| crystal | case | theory | remark | result |
|---|---|---|---|---|
| interstitial H$_2$ molecule in a-GaZnO with Ga:Zn = 1:5 | mean across sites adjacent to voids | HISS + transition-state theory with r²SCAN prefactors | a learned potential made the glass; not checked against measurements | log10 of the lowest-barrier hop rate per second for H$_2$ migration, charge 0, at 100 °C 0.8; log10 of the lowest-barrier hop rate per second for H$_2$ migration, charge 0, at 250 °C 4.1; log10 of the lowest-barrier hop rate per second for H$_2$ migration, charge 0, at 400 °C 5.9 |
| hydrogen interstitial defect in amorphous In-Ga-Zn oxide of metal composition In:Ga:Zn = 3:1:2 | sample #7 (168 atoms), Fermi level at the CBM, relative to ½H$_2$ | r²SCAN | a learned potential made the glass; not checked against measurements | lowest defect formation energy over all sites, charge state +1 -1.40 eV; E$_{form}$ at the most stable site (q = -1, hydride only for q = -1) 0.58 eV |